First-principles data

1. Ga3AsTe3 (R3m): PBEsol lattice constant a 10.03 Å, lattice constant c 6.304 Å, density 6.053 g/cm³, mean distance to the nearest neighbour 2.839 Å, shortest distance from Ga to its first shell of neighbours 3.042 Å, longest distance from Ga to its first shell of neighbours 3.316 Å